DFT results

formula; space group; system; theory; remark; result; experimental value
ordered PbS0.5Te0.5; No. 26; -; DFT (PBEsol); -; volume per atom 36.3 Å3/atom; -
Pb3Sb2O8; No. 12; +3% biaxial strain in the (001) plane; r2SCAN+rVV10; -; "lattice parameter a 11.32 Å; b-axis length 6.657 Å; lattice constant c 8.022 Å; calculated density 7.757 g/cm³; avg. NN distance r_NN 2.032 Å; minimum distance from Sb to its nearest neighbors 1.906 Å"; unstrained Pb3Sb2O8 (phase not stated): density = 6.58 g/cm³ (293 K)
La4Ru4AlGa; No. 5; +2.4% biaxial strain in the (100) plane; r2SCAN+SOC; -; theoretical electronic band gap 0.00 eV; -
BiSbOSe2; No. 36; -; hybrid DFT (HSE06); -; theoretical electronic band gap 0.94 eV; -
Bi2OS2; No. 129; at 2 GPa; r2SCAN+D3(BJ); -; average electron effective mass 0.22 m₀; -
Hf2TaMn3; No. 166; -; SCAN; doubtful: it includes the strain energy of another functional's geometry; E_f -0.13 eV atom⁻¹; -
Sc3GaAl2N6; No. 8; +1.6% uniaxial strain along [001], other dimensions held; SCAN; -; average electron effective mass 0.81 m₀; -
Ba2MnO3; No. 164; -; DFT (r2SCAN); -; largest atomic spin magnetic moment 4.541 μ_B; -